First-principles data

- SnPb₂GeTe₄ (space group Cm, no. 8): HSE06 energy relative to the most stable decomposition products 28 meV/atom
- Al₁₃Mg₃O₂ (space group P-3m1, no. 164): r2SCAN energy relative to the most stable decomposition products 64 meV/atom, DOS at the Fermi level 0.30 per eV per atom
- PbSn3Se4 (space group P21/m): r2SCAN+rVV10 energy relative to the most stable decomposition products 12 meV/atom
- HfTi3Nb2Mo2 (space group R3m): r2SCAN energy relative to the most stable decomposition products 36 meV/atom, DOS at the Fermi level 1.17 per eV per atom
- Al₂GaMoNb₄ (space group I4/mcm, no. 140): r2SCAN energy relative to the most stable decomposition products 53 meV/atom, DOS at the Fermi level 0.81 per eV per atom
- Ca3MgTeSeBr4 (space group R3m): HSE06+D3 energy relative to the most stable decomposition products 27 meV/atom
- Al₃Os₂ReGe₂ (space group P4/mmm, no. 123): r2SCAN (remark: with spin-orbit coupling) energy relative to the most stable decomposition products 36 meV/atom
- In₂Ca₅P₆ (space group Pbam, no. 55): r2SCAN energy relative to the most stable decomposition products 6 meV/atom